DFT results

r2SCAN gives a Zn atom (bonded to 3 O at 1.86 to 2.01 Å) in a-InGaZnO₄ at a low density of 5.24 g/cm³ (defect-free, quenched sample 1) (remark: such values missed their lab check; a learned potential made the glass) a ⁶⁷Zn quadrupolar coupling constant C_Q of 46.6 MHz and an EFG asymmetry parameter η of 0.79.